{"formula": "monoclinic hafnium oxide", "case": "nickel incorporated on the hafnium sublattice (Ni_Hf), total magnetization (μB): 2 for q = +2, 1 for q = +1", "xc": "DD-r2SCAN", "remark": "the same atoms are lower as another defect; such values missed their lab check", "vertical emission energy if radiative (electron capture at charge +2) [eV]": 4.65}